DFT results

When the reaction MoO2Cl2 → MoO2Cl* + Cl* at a full inhibitor layer of acetylacetone (enol) (bound by Hacac + OH* → C5H7O2* + H2O; 3.3 per nm²), less one molecule per cell, on amorphous HfO2 film surface with an areal OH density of 6.7/nm² (1.19 nm² periodic slab, gas held at 10 Pa) is calculated with transition-state theory on optB88-vdW//r2SCAN+rVV10 (remark: not checked against measurements; from a constrained structure, not a true saddle; one patch of a glass that a learned potential made; the inhibitors move aside, over an unknown barrier; the top may be a constrained point on the way into the layer; the top of the way in, as none of the reaction's own was located; with estimated vibrations), the log10 of the surface reaction rate constant relative to the adsorbed state, k in s⁻¹, T = 400 °C is 5.7.